Within DFT-HSE06, AuAgCs₃Cl₂Br₃ [I4mm, No. 107] is found to have a calculated band-gap energy of 2.61 eV.
Within DFT-HSE06, GaCuIr₂ [Fm3̄m, No. 225] is found to have an enthalpy of formation of -0.22 eV atom⁻¹.